RPBE ΔSCF on r2SCAN+rVV10 geometries gives a surface Ru atom (bonded to 6 Al and 4 Ru, and to 2 C of the adsorbate; 0.2 Å above the adsorbate-free surface's top heavy atom) beside intact adsorbed W(CO)6 on clean RuAl(110) (coverage 1.00 per nm²) (remark: its lab check passed, but had no case like this; at best metastable, as a reacted form is lower) a ΔBE(Ru 3d5/2) vs. the substrate peak of 0.56 eV.